Computed values

Si: the Si(001) surface with 2 F and 2 O added, structure 11ba90 | PBEsol | E − E_initial: -0.12 eV
HfO2: monoclinic HfO2 with 3 O added, in charge state −2, structure bbebb6 | PBEsol | E − E_initial: -0.39 eV